According to r2SCAN, cubic NbN (space group Fm-3m) ((111) biaxial tension, equal in-plane strains, zero out-of-plane normal stress) (remark: in r2SCAN the structure is unstable, or nearly so, even before it's strained) has a true stress averaged over the two in-plane directions at ε_biax = 0.8% of 2.51 GPa, a true stress averaged over the two in-plane directions at ε_biax = 2% of 6.98 GPa, a true stress averaged over the two in-plane directions at ε_biax = 4% of 15.1 GPa, a true stress averaged over the two in-plane directions at ε_biax = 6% of 22.0 GPa, a true stress averaged over the two in-plane directions at ε_biax = 8% of 28.1 GPa and a true stress averaged over the two in-plane directions at ε_biax = 10% of 32.3 GPa.